At the optB88-vdW level, the (100) surface plane of orthorhombic V-W-Ru compound V<sub>4</sub>WRu [Cmmm] (t<sub>film</sub> = 8.4 Å) shows a theoretical band gap of 0.00 eV.

At the DFT-LDA level, the (10-10) surface plane of hexagonal Ca-Y compound CaY<sub>3</sub> [P6<sub>3</sub>/mmc] (t<sub>film</sub> = 12.6 Å) shows a work function of 2.21 eV.

At the WC level, the (100) surface of CaFeNiSi2 [I-4m2] (5.8 Å film) (remark: doubtful: it includes the strain energy of another functional's geometry) shows a surface energy of 1.92 J/m².

At the SOGGA level, a (10-10)-oriented film of Rh-In-Sn compound Rh<sub>2</sub>In<sub>2</sub>Sn (slab thickness of about 8 Å, indexed in the ordered cell, In atoms nearest the surface replaced with Ga) shows a density of states within about 0.2 eV of the Fermi level of 0.502 states/eV per atom.

According to DFT (r2SCAN), the (10-10) surface of HfNiGa [P-62m] (11.8 Å film) has a surface energy of 2.39 J/m².

At the SCAN+rVV10 level, a neutral vacant Si site in tetragonal palladium tin silicide (Pd<sub>5</sub>SnSi) [P4/mmm] (supercell of 28 atoms) shows a density of states within about 0.4 eV of the Fermi level of 0.399 states/eV per atom.

According to r²SCAN+rVV10, a neutral vacant C site in monoclinic BaCO<sub>3</sub> (40-atom simulation cell, with respect to the elemental phases) has a formation energy of 6.86 eV.

At the DFT (r2SCAN) level, Ag substituting for Cu in Cu2SnTe3 [Cm] (1 in 10) shows a lattice constant a of 7.522 Å, a lattice constant b of 13.04 Å, a lattice constant c of 4.391 Å, a mean distance from the doped site to its 4 nearest neighbours of 2.763 Å and a change in volume per atom of 1.513 %.

According to mTASK, hexagonal CdBaOSe [P6<sub>3</sub>mc] has a theoretical widest gap near the Fermi level of 3.345 eV and a theoretical gap between filled and empty levels of 3.345 eV.

At the DFT (r2SCAN) level, a neutral O interstitial in Pt8Au [I4/mmm] (27-atom cell) shows a largest shift of a host atom of 0.251 Å.

According to SevenNet-0 (machine-learned potential), orthorhombic In<sub>3</sub>PAs<sub>2</sub> [Imm2] has a bulk modulus of 46 GPa.

At the DFT-LDA level, the (100) surface of Cs2NbSeCl5 [I4mm] (10.9 Å film) shows an electron affinity of 4.82 eV.

At the DFT (PBEsol) level, a substitutional Be impurity at the Sn site in ζ′-SnAu<sub>5</sub> (sublattice concentration 1/4) shows a density of states within about 0.4 eV of the Fermi level of 0.284 states/eV per atom.

At the DFT (r2SCAN) level, the (100) surface of SrCuGaN [P4/nmm] (7.5 Å film) shows a mean distance to the nearest neighbour of 2.127 Å, a distance between the film's outermost nuclei of 5.848 Å and a shortest distance between two atoms of 1.792 Å.

According to DFT (r2SCAN), the (100) surface of HfRhPtIn [I-4m2] (4.2 Å film) has a density of states within about 0.2 eV of the Fermi level of 0.398 states/eV per atom.

According to PBEsol0, a substitutional Sb impurity at the Se site (next to 1 In) in trigonal yttrium indium selenide (YInSe<sub>3</sub>) [P3m1] (sublattice concentration 1/27) (remark: doubtful) has a theoretical widest gap near the Fermi level of 1.242 eV and a theoretical gap between filled and empty levels of 1.242 eV.

According to hybrid DFT (HSE06), tetragonal barium copper aluminum silicide (BaCuAlSi<sub>2</sub>) [I-4m2] has a density of states within about 0.2 eV of the Fermi level of 0.167 states/eV per atom.

According to DFT-LDA, Ni2B [I4/mcm] has a density of states within about 0.4 eV of the Fermi level of 0.630 states/eV per atom.

At the DFT (PBEsol) level, a neutral vacant In site in rhombohedral copper indium telluride (CuInTe<sub>2</sub>) [R3m] (supercell of 28 atoms) shows a density of states within about 0.4 eV of the Fermi level of 0.357 states/eV per atom.

At the DFT (r2SCAN) level, a neutral Ag vacancy in BaAg3Te3 [R-3] (28-atom cell) shows a mean outward shift of the defect site's first shell of neighbours of -0.056 Å and a largest shift of a host atom of 0.151 Å.

According to hybrid DFT (HSE06), a neutral Ca vacancy in CaAuBi [Cmc21] (24-atom cell) (remark: doubtful: the average over energy may be far from the value at the Fermi level itself, and can even change the other way) has a density of states within about 0.4 eV of the Fermi level of 0.208 states/eV per atom.

According to hybrid DFT (HSE06), the (100) surface of BaAu2InBi [I-4m2] (7.0 Å film) has a theoretical band gap of 0.00 eV.

At the hybrid DFT (HSE06) level, monoclinic tin sulfide (Sn<sub>5</sub>S<sub>6</sub>) [C2/m] shows a theoretical band gap of 0.83 eV.

According to HISS, a neutral vacant Pt site (12-fold site) in rhombohedral Ca-Mg-Pt compound CaMg<sub>2</sub>Pt<sub>9</sub> [R-3m] (supercell of 36 atoms) has a density of states within about 0.4 eV of the Fermi level of 0.421 states/eV per atom.

According to MACE-MPA-0 (machine-learned potential), a neutral vacant Rh site (site 2 of 3) in orthorhombic strontium rhodium bismuth antimonide (Sr<sub>2</sub>Rh<sub>4</sub>BiSb<sub>3</sub>) [C222] (30-atom simulation cell, with respect to the elemental phases) has a formation energy of 0.68 eV.

According to DFT (r2SCAN), monoclinic barium iridium oxide (Ba<sub>6</sub>IrO<sub>2</sub>) [C2/m] has a shortest distance between two atoms of 2.469 Å.

At the DFT-LDA level, trigonal AgBa<sub>3</sub>Sb<sub>2</sub>O<sub>9</sub> [P-3m1] (remark: doubtful: a missing or small moment may come from starting with too little spin, or none) shows a density of states within about 0.4 eV of the Fermi level of 0.246 states/eV per atom.

According to DFT (PBEsol), a neutral In-on-Ag antisite (11-fold site) in Ni4Ag3In3 [P-3m1] (30-atom cell, from the pure elements) has a formation energy of -0.68 eV.

At the CHGNet 0.3.0 (machine-learned potential) level, rhombohedral Al-Fe compound Al<sub>2</sub>Fe<sub>25</sub> [R-3m] (far configuration) (remark: doubtful: the cells may differ in a second way, such as a distortion that only some of them made, so their differences needn't come from the stated change) shows an interaction energy of the pair (negative for attraction) of -0.101 eV.

According to r²SCAN+D3(BJ), a neutral vacant Mg site in cubic Mg-Zr-Pd-Ag compound MgZrPdAg [F-43m] (32-atom simulation cell, with respect to the elemental phases) has a formation energy of 2.46 eV.

According to r²SCAN-L, a substitutional Pt impurity at the Si site (12-fold site) in C49-TiSi<sub>2</sub> (sublattice concentration 1/20) has a density of states within about 0.4 eV of the Fermi level of 0.365 states/eV per atom.

At the DFT (r2SCAN) level, the (11-20) surface plane of rhombohedral Co-Cu-Sn compound CoCu<sub>5</sub>Sn<sub>6</sub> [R-3] (t<sub>film</sub> = 10.6 Å) (remark: doubtful) shows a density of states within about 0.2 eV of the Fermi level of 0.603 states/eV per atom.